Computed values

## Cs-Rb-Ca-Bi compound CsRbCa2Bi2 (P4mm)
HSE results
calculated band-gap energy: 1.4 eV